Simulation summary

- porous organosilicate glass (SiCOH) with a CH3:Si ratio of 2:3 (Si$_{27}$C$_{18}$O$_{45}$H$_{54}$ model), reaction Si-O + HCl → Si-Cl + H-O of one molecule with one Si-O bond, at one 1.61 Å bond picked as typical, with the attacked Si bonded to 4 O, and the leaving O to 2 Si at an angle of 149° to the bond: transition-state theory on r2SCAN+rVV10 (remark: not checked against measurements; the glass is a bond-switching model; rough, as the saddle's unstable mode wasn't resolved; no tunnelling or back reaction) log10 of the pre-exponential factor in s⁻¹ at 25 °C, including the zero-point contribution 10.7, common logarithm of the rate constant in s⁻¹ at T = 400 °C, given a molecule neighboring the bond -2.0, log10 of the rate in s⁻¹, normalized per bond, at the equilibrium gas loading for 1 bar and 400 °C -5.8, log10 of the pre-exponential factor in s⁻¹ at 400 °C, including the zero-point contribution 11.0, common logarithm of the rate constant in s⁻¹ at T = 900 °C, given a molecule neighboring the bond 3.6, log10 of the rate in s⁻¹, normalized per bond, at the equilibrium gas loading for 1 bar and 900 °C -1.1
- Si$_{40}$C$_{44}$H$_{60}$ model of a-SiC:H at 42 at% H, reaction Si-H + H2O → Si-OH + H2 of one molecule with one Si-H bond, at one 1.49 Å bond picked for a low transition state, with the attacked Si bonded to H at 1.49, C at 1.85, C at 1.93 and C at 1.97 Å, and the leaving H to 1 Si: transition-state theory on r2SCAN+rVV10 (remark: not checked against measurements; the glass is a bond-switching model; no tunnelling or back reaction) log10 of the pre-exponential factor in s⁻¹ at 900 °C, including the zero-point contribution 12.7